Computed values

r²SCAN+rVV10 gives MgZnGe (space group Pnma) a rigidity modulus of 30 GPa and an E-modulus of 79 GPa.
RPBE gives ZrTa₂C₃ (010) (space group Immm) a RPBE Ead(CO) of -0.569 eV.